Simulation summary

When SrAt₂ (strontium astatide) [P3̄m1, No. 164] is calculated with r²SCAN+rVV10, the vibrational free energy at 50 K is 9 meV per atom, the vibrational free energy at 100 K is -4 meV per atom, the vibrational free energy at 200 K is -45 meV per atom, the vibrational free energy at 298 K is -99 meV per atom, the vibrational free energy at 600 K is -309 meV per atom and the vibrational free energy at 1000 K is -647 meV per atom.

When Sr₂LuRuO₆ [P2₁/c, No. 14] is calculated with r²SCAN, the vibrational free energy at 50 K is 56 meV per atom, the vibrational free energy at 100 K is 54 meV per atom, the vibrational free energy at 200 K is 43 meV per atom, the vibrational free energy at 298 K is 23 meV per atom, the vibrational free energy at 600 K is -77 meV per atom and the vibrational free energy at 1000 K is -265 meV per atom.